Calculated properties

RPBE + dilute-defect thermodynamics gives Si vacancy in WSi2 (I4/mmm) (remark: the same calculation in r2SCAN missed its lab check on diffusion in compounds; may not be converged with the cell's size) an effective (Arrhenius) formation energy at 300 °C (stoichiometric crystal) of 1.72 eV, an effective (Arrhenius) formation energy at 300 °C (0.2 at.% excess Si) of 2.58 eV and an effective (Arrhenius) formation energy at 300 °C (0.2 at.% excess W) of 0.14 eV.